Simulation summary

Q: What does r²SCAN give for indium arsenide (space group F-43m) (shear plane (111), shear direction [11-2], constant isotropic confining pressure 4 GPa, all other stresses relaxed, stress and strain zeroed after pressurization)?
A: The min. phonon freq. (28% shear strain, small-supercell q-points, excl. Γ acoustic modes, imaginary if < 0) is 1.00 THz.

Task: estimate the r²SCAN result for silicon carbide (space group F-43m) ([111] compression with full transverse and shear relaxation).
Answer: minimum phonon frequency over q-points commensurate with a small supercell at a compressive strain of 22% (excluding acoustic modes at Γ, imaginary given as negative) 6.44 THz

Q: What does r²SCAN give for CuAl2 (space group I4/mcm) (C16 structure, in shear on (110) along [001], other stresses relaxed) (remark: past the first instability in r2SCAN)?
A: The min. phonon freq. (24.5% shear strain, small-supercell q-points, excl. Γ acoustic modes, imaginary if < 0) is -1.22 THz.

Task: estimate the r²SCAN result for CoAl (space group Pm-3m) (under a constant hydrostatic pressure of 8 GPa, in tension along [111], other stresses relaxed, stress and strain counted from the hydrostatic state) (remark: run without spin, though a magnetic state lies lower at the highest stress).
Answer: frequency of the softest non-translational phonon mode in a small supercell under 20% tensile strain (negative values denote imaginary modes) 2.49 THz

Q: What does r²SCAN give for titanium dioxide (space group I4_1/amd) (anatase-type lattice, resolved shear along [100] on the (011) plane, with the other five stress components relaxed)?
A: The min. phonon freq. (14% shear strain, small-supercell q-points, excl. Γ acoustic modes, imaginary if < 0) is 2.71 THz.

Task: estimate the r²SCAN result for silica (space group P4_12_12) (low-cristobalite structure, pulled along [110], all other stress components zero) (remark: past the first instability in r2SCAN).
Answer: frequency of the softest non-translational phonon mode in a small supercell under 12.5% tensile strain (negative values denote imaginary modes) -1.32 THz, frequency of the softest non-translational phonon mode in a small supercell under 13.1% tensile strain (negative values denote imaginary modes) -2.02 THz, frequency of the softest non-translational phonon mode in a small supercell under 13.8% tensile strain (negative values denote imaginary modes) -2.48 THz and frequency of the softest non-translational phonon mode in a small supercell under 14.4% tensile strain (negative values denote imaginary modes) -2.61 THz

Q: What does r²SCAN+rVV10 give for antimony(III) telluride (space group R-3m) (tetradymite structure, uniaxial tension along [10-10], other stresses relaxed)?
A: The frequency of the softest non-translational phonon mode in a small supercell under 5% tensile strain (negative values denote imaginary modes) is 0.59 THz.

Q: What does r²SCAN give for zirconium nitride (space group Fm-3m) (stretched equally in all directions within (100), thickness unconstrained) (remark: past the first instability in r2SCAN)?
A: The lowest normal-mode frequency of a small supercell at biaxial strain ε = 10% (centre-of-mass translations omitted, negative for an unstable mode) is -1.56 THz and the lowest normal-mode frequency of a small supercell at biaxial strain ε = 12% (centre-of-mass translations omitted, negative for an unstable mode) is -1.72 THz.

Q: What does r²SCAN give for Al1 N1 Ti2 (space group P6_3/mmc) (MAX phase, uniaxial tension along [0001], all other stress components relaxed)?
A: The frequency of the softest non-translational phonon mode in a small supercell under 17.5% tensile strain (negative values denote imaginary modes) is 1.63 THz.

Q: What does r²SCAN give for ruthenium (space group Fm-3m) (constant hydrostatic P = 4 GPa, tension ∥ [111], other σij relaxed, σ and ε referenced to the state under P alone)?
A: The frequency of the softest non-translational phonon mode in a small supercell under 2.5% tensile strain (negative values denote imaginary modes) is 2.06 THz.

Q: What does r²SCAN+rVV10 give for hafnium disulfide (space group P-3m1) (1T, uniaxial stress, tensile along [2-1-10], other stress components fully relaxed) (remark: past the first instability in r2SCAN+rVV10)?
A: The frequency of the softest non-translational phonon mode in a small supercell under 15% tensile strain (negative values denote imaginary modes) is -1.04 THz and the frequency of the softest non-translational phonon mode in a small supercell under 22.5% tensile strain (negative values denote imaginary modes) is -3.91 THz.

Q: What does r²SCAN give for Al3Sc (space group Pm-3m) (L12 structure, in shear on (110) along [001], other stresses relaxed)?
A: The min. phonon freq. (21% shear strain, small-supercell q-points, excl. Γ acoustic modes, imaginary if < 0) is 1.84 THz.

Task: estimate the r²SCAN+rVV10 result for tin disulfide (space group P-3m1) (1T, (0001)[-1100] shear, other stresses relaxed) (remark: the indices depend on the axes' setting, which may be turned 180° about c from the usual one).
Answer: min. phonon freq. (10.5% shear strain, small-supercell q-points, excl. Γ acoustic modes, imaginary if < 0) 1.68 THz

Task: estimate the r²SCAN result for nickel monoaluminide (space group Pm-3m) (under [221] uniaxial tensile stress) (remark: past the first instability in r2SCAN).
Answer: frequency of the softest non-translational phonon mode in a small supercell under 10% tensile strain (negative values denote imaginary modes) -0.40 THz, frequency of the softest non-translational phonon mode in a small supercell under 12.5% tensile strain (negative values denote imaginary modes) -1.90 THz, frequency of the softest non-translational phonon mode in a small supercell under 15% tensile strain (negative values denote imaginary modes) -2.57 THz and frequency of the softest non-translational phonon mode in a small supercell under 17.5% tensile strain (negative values denote imaginary modes) -3.04 THz

Q: What does r²SCAN give for gallium(III) oxide (space group R-3c) (corundum lattice, sheared along [-1100] on the (0001) plane, remaining stresses kept at zero)?
A: The min. phonon freq. (14% shear strain, small-supercell q-points, excl. Γ acoustic modes, imaginary if < 0) is 2.40 THz.

Q: What does r²SCAN give for disilicon dinitride oxide (space group Cmc2_1) (sinoite, cell setting a > b > c, stretched along [100] with the remaining stresses relaxed) (remark: past the first instability in r2SCAN)?
A: The frequency of the softest non-translational phonon mode in a small supercell under 30% tensile strain (negative values denote imaginary modes) is -7.16 THz.

Q: What does r²SCAN+rVV10 give for P (space group Cmce) (black-phosphorus-type structure, axes a < c < b, in tension along [100], other stresses relaxed)?
A: The frequency of the softest non-translational phonon mode in a small supercell under 15% tensile strain (negative values denote imaginary modes) is 1.59 THz and the frequency of the softest non-translational phonon mode in a small supercell under 20% tensile strain (negative values denote imaginary modes) is 1.70 THz.

Q: What does r²SCAN give for titanium disilicide (space group P6_222) (C40-type structure, fully relaxed shear deformation in the (0001)[-12-10] system)?
A: The lowest zone-center optical phonon frequency at 17.5% shear strain (negative if imaginary) is 4.17 THz and the lowest zone-center optical phonon frequency at 24.5% shear strain (negative if imaginary) is 3.44 THz.

Q: What does r²SCAN give for palladium monosilicide (space group Pnma) (MnP-type, b < a < c, (001)[010] shear, all other stress components relaxed) (remark: the structure may change to another form before the highest stress; past the first instability in r2SCAN)?
A: The min. phonon freq. (17.5% shear strain, small-supercell q-points, excl. Γ acoustic modes, imaginary if < 0) is -0.24 THz, the min. phonon freq. (21% shear strain, small-supercell q-points, excl. Γ acoustic modes, imaginary if < 0) is -1.14 THz and the min. phonon freq. (24.5% shear strain, small-supercell q-points, excl. Γ acoustic modes, imaginary if < 0) is -1.70 THz.